Simulation summary

Compound & Case & Functional & Remark & Leaving-group distance d(Ge–Se_lg) at the attacked Ge [Å] & Internuclear distance r between the attacked germanium and the chlorine of the attacking molecule [Å] & Distance between the Cl of the molecule and the transferred H [Å] & Se···H distance (leaving atom to transferred atom) [Å] \\
\hline
GeSe$_{2}$ (amorphous) & reaction Ge-Se + HCl → Ge-Cl + H-Se of one molecule with one Ge-Se bond, product of attack on a representative 2.35 Å Ge–Se bond, attacked Ge initially coordinated by 4 Se, leaving Se by 2 Ge at 107° to that bond & r2SCAN+rVV10 & a learned potential made the glass & 3.75 & 2.20 & 3.76 & 1.52 \\